DFT results

Compound	System	Method	Remark	Length of the breaking Cl-H bond in the transition state [angstrom]	Modulus of the imaginary harmonic frequency of the transition structure on a rigid slab [1/cm]	net charge on the adsorbate at the saddle point (Bader partitioning) [e]	Zero-point energy correction to the forward activation energy [eV]
the reaction HCl* → Cl* + H* on Al-terminated Al3Ti(110)	-	rev-vdW-DF2	-	1.51	512	-0.45	-0.10
dissociation of adsorbed HCl into adsorbed Cl and H on Ir(111) with 5.8 preadsorbed CO per nm²	lateral cell area: 1.03 nm²	rev-vdW-DF2	-	1.38	90	-0.01	-0.05
Cl–H bond scission in adsorbed HCl on Mo(321) with a Cl precoverage of 9.0 × 10^14 cm⁻²	lateral cell area: 1.11 nm²	rev-vdW-DF2	the layer rearranges into a higher form than its reference, and a lower one may exist; the saddle is mainly another motion than the bond's breaking	1.33	311	-0.01	-0.03
the reaction HCl* → Cl* + H* on Al-terminated γ-TiAl(110)	-	rev-vdW-DF2	-	1.45	173	-0.35	-0.06